According to GGA-PBEsol, the (110) surface plane of CoNiSi (space group F4̄3m) (7.6 Å thick film) (remark: doubtful: it includes the strain energy of another functional's geometry) has a surface energy of 2.0 J/m2.

At the GGA-PBEsol level, the (112̄0) surface plane of Al₂NP (space group R3̄m) (6.3 Å thick film) (remark: doubtful) shows an electronic density of states near the Fermi level (within about 0.2 eV) of 0.148 states/eV per atom.